SrCd<sub>2</sub>Br<sub>5</sub>Cl in Cm / PBEsol (remark: doubtful) / orientationally averaged effective hole mass (harmonic average): 2.846 m_0
MgAg<sub>2</sub>SiSe<sub>4</sub> in I-42m / PBEsol+D3(BJ)-ATM (remark: doubtful) / orientationally averaged effective hole mass (harmonic average): 0.288 m_0
Rb2Cs2HFBr2 in P2/m / r2SCAN (remark: doubtful) / orientationally averaged effective hole mass (harmonic average): 2.394 m_0
K<sub>3</sub>SbS<sub>2</sub>Se<sub>2</sub> in Fmm2 / MN15-L / orientationally averaged effective hole mass (harmonic average): 1.336 m_0
Zn2PbSrO2S2 in P3m1 / rVV10 (remark: doubtful) / orientationally averaged effective hole mass (harmonic average): 0.573 m_0
Rb<sub>2</sub>ZnI<sub>3</sub>Cl in Immm / PBEsol / orientationally averaged effective hole mass (harmonic average): 1.758 m_0 / G<sub>Hill</sub>: 5.33 GPa / isotropic Young's modulus in the Voigt–Reuss–Hill (VRH) scheme: 14.39 GPa / Poisson's ratio ν<sub>H</sub> in the Hill approximation: 0.351 / isotropic aggregate V<sub>P</sub>: 2.334 km/s
CdSb<sub>2</sub>S<sub>4</sub> in C2/m / rVV10 / orientationally averaged effective hole mass (harmonic average): 0.734 m_0 / G<sub>Hill</sub>: 10.79 GPa / isotropic Young's modulus in the Voigt–Reuss–Hill (VRH) scheme: 29.11 GPa / highest zone-center phonon frequency of the computed cell: 295.3 cm⁻¹ / Poisson's ratio ν<sub>H</sub> in the Hill approximation: 0.349
Al<sub>2</sub>NP in Pmc2<sub>1</sub> / PBEsol / orientationally averaged effective hole mass (harmonic average): 0.439 m_0 / G<sub>Hill</sub>: 63.83 GPa / isotropic Young's modulus in the Voigt–Reuss–Hill (VRH) scheme: 164.2 GPa / Poisson's ratio ν<sub>H</sub> in the Hill approximation: 0.286 / Vickers hardness (empirical model): 9.638 GPa
CdAl2Se3Te in P1 / BEEF-vdW (remark: doubtful) / orientationally averaged effective hole mass (harmonic average): 1.330 m_0
TaSbO5 in P4/n / r2SCAN+D3(BJ)-ATM / orientationally averaged effective hole mass (harmonic average): 2.634 m_0 / highest zone-center phonon frequency of the computed cell: 913.0 cm⁻¹
K3Sc3Te5Se in Cm / r2SCAN / orientationally averaged effective hole mass (harmonic average): 0.337 m_0 / highest zone-center phonon frequency of the computed cell: 245.8 cm⁻¹ / mixing energy relative to KScSe<sub>2</sub> and KScTe<sub>2</sub> in the R-3m structure: 9.343 meV atom⁻¹
InGaSe2 in Cc / r2SCAN / orientationally averaged effective hole mass (harmonic average): 0.482 m_0 / highest zone-center phonon frequency of the computed cell: 263.6 cm⁻¹
Cd3Be2Se2Te3 in R3m / HLE16 / orientationally averaged effective hole mass (harmonic average): 0.477 m_0
Cd<sub>5</sub>S<sub>3</sub>Te<sub>2</sub> in I-4m2 / PBEsol / orientationally averaged effective hole mass (harmonic average): 0.176 m_0 / G<sub>Hill</sub>: 15.58 GPa / isotropic Young's modulus in the Voigt–Reuss–Hill (VRH) scheme: 42.49 GPa / elastic tensor component C<sub>11</sub>: 80.73 GPa / elastic tensor component C<sub>12</sub>: 33.04 GPa
YLi2RbCl6 in R-3 / PBEsol (remark: doubtful) / orientationally averaged effective hole mass (harmonic average): 1.446 m_0
LuZn<sub>3</sub>InO<sub>6</sub> in R3m / PBEsol / orientationally averaged effective hole mass (harmonic average): 0.960 m_0 / G<sub>Hill</sub>: 44.91 GPa / isotropic Young's modulus in the Voigt–Reuss–Hill (VRH) scheme: 121.3 GPa / elastic tensor component C<sub>11</sub>: 214.3 GPa / elastic tensor component C<sub>12</sub>: 136.2 GPa
B2Al4P3As3 in P3m1 / LDA / orientationally averaged effective hole mass (harmonic average): 0.341 m_0
NaLiBe<sub>2</sub>As<sub>2</sub> in P-3m1 / PBEsol / orientationally averaged effective hole mass (harmonic average): 0.350 m_0 / G<sub>Hill</sub>: 36.40 GPa / isotropic Young's modulus in the Voigt–Reuss–Hill (VRH) scheme: 87.24 GPa / elastic tensor component C<sub>11</sub>: 173.6 GPa / elastic tensor component C<sub>12</sub>: 41.50 GPa
Mg<sub>3</sub>ZnCd<sub>2</sub>Cl<sub>6</sub> in C2/m / r2SCAN (remark: doubtful: it relaxed to a cell whose proportions differ from the given one's by over 8%) / orientationally averaged effective hole mass (harmonic average): 0.292 m_0 / mixing energy relative to MgCdCl<sub>2</sub> and MgZnCl<sub>2</sub> in the R-3m structure: -0.421 meV atom⁻¹
Li2In2SeS3 in C2 / r2SCAN+D4 / orientationally averaged effective hole mass (harmonic average): 0.620 m_0
Na<sub>2</sub>LaAgI<sub>6</sub> in P-3m1 / r2SCAN (remark: doubtful) / orientationally averaged effective hole mass (harmonic average): 3.066 m_0
In<sub>4</sub>GaAl<sub>3</sub>As<sub>8</sub> in I-4m2 / r2SCAN+D4 / orientationally averaged effective hole mass (harmonic average): 0.141 m_0
CsRbH<sub>4</sub>As<sub>2</sub> in Pm / PBEsol+D3(BJ) / orientationally averaged effective hole mass (harmonic average): 0.541 m_0
LiSeO3F in C2/m / HSE06+D3(BJ) (remark: doubtful) / orientationally averaged effective hole mass (harmonic average): 6.400 m_0